DFT results

1. Ca2 Cl8 Mg1 Sn1 in P2/m: HSE06 hybrid DFT theoretical energy gap 4.1 eV
2. Ca1 Gd2 O4 in Cmcm: HSE06 hybrid DFT theoretical energy gap 4.5 eV